HSE06 predicts that La$_{\mathrm{Ca}}$ in As4 Ca1 Y2 Zr1 in P2/m, monoclinic (site fraction 1/4) has an energy of substitution of -1.0 eV.
PBEsol gives Cu substituting for Zn (site 3 of 3) in MgZn3Se3Te in R3m (1 in 12) an energy of substitution of 1.0 eV.
r2SCAN+rVV10 gives Cr$_{\mathrm{V}}$ (next to 4 Se and 2 Te) in Mo2 Se7 Te1 V2 in Cm, monoclinic (site fraction 1/4) (remark: doubtful: it includes the strain energy of another functional's geometry) an energy of substitution of 1.0 eV.
r²SCAN predicts that Pb$_{\mathrm{Zn}}$ in chalcopyrite-type zinc tin antimonide (site fraction 1/10) (remark: doubtful) has an energy of substitution of 1.2 eV.
rVV10 gives Ge$_{\mathrm{Ti}}$ in 1T-titanium diselenide (site fraction 1/9) an energy of substitution of 3.3 eV.
OFR2 predicts that Ge$_{\mathrm{Ga}}$ in TlSe-type In$_{0.5}$Ga$_{0.5}$Te (site fraction 1/8) (remark: doubtful: it includes the strain energy of another functional's geometry) has an energy of substitution of 1.1 eV.
PBEsol predicts that Ni$_{\mathrm{Pt}}$ in Al1 Mo5 Pt1 Ru1 in Pmm2, orthorhombic (site fraction 1/4) has an energy of substitution of 0.6 eV.
WC gives Al$_{\mathrm{Zn}}$ (site 1 of 3) in Mg2 O7 Zn5 in Imm2, orthorhombic (site fraction 1/10) (remark: doubtful: it includes the strain energy of another functional's geometry) an energy of substitution of -2.6 eV.